First-principles data

Calculations on Ti4Pd3Au (Pm) with DFT (r2SCAN) yield a density ρ of 9.256 g cm⁻³, a mean nearest-neighbour distance of 2.698 Å, a unit cell dimension a of 5.044 Å, a unit-cell edge length b of 4.536 Å, a c of 5.550 Å and a β (conventional cell) of 90.74 degrees.
Calculations on NiRuF6 (P312) with DFT (r2SCAN) yield a density ρ of 4.916 g cm⁻³, a mean nearest-neighbour distance of 1.942 Å, a unit cell dimension a of 4.814 Å, a c of 4.607 Å and an average distance from the Ru site to its 6 nearest neighbors of 1.935 Å.